Computed values

Calculations on cubic Zr4Cu4AlGa3 [P-43m] with LDA yield a computed band gap of 0.00 eV.
With OFR2, we obtain for a (100) film of SrZn2Al2 (about 8 Å thick (on the ordered crystal's own axes), with In for the outermost Al) a computed band gap of 0.00 eV.
With GW (G0W0 from r2SCAN), we obtain for the (001) face of alpha-lead chloride (14.9 Å film) a computed band gap of 4.67 eV. When bulk PbCl2 (orthorhombic, Pnma) is measured, the band gap is 4.88 eV (298 K).
With HISS, we obtain for Sr2Au3Ga6 [P-62m] a computed band gap of 0.00 eV.
With r2SCAN, we obtain for tetragonal La4PdPt7Ag2Ga6 [I-42m] a computed band gap of 0.00 eV.
Calculations on the (11-20) face of trigonal TaTi2O6 [P-31m] (5.0 Å film) with r2SCAN yield a computed band gap of 0.50 eV.
Calculations on Mg4CuZn [I422] with HSE12s yield a computed band gap of 0.00 eV.
Calculations on a film, in (100) orientation, of InBiS2 (about 12 Å thick (on the ordered crystal's own axes)) with HISS+SOC yield a computed band gap of 0.00 eV.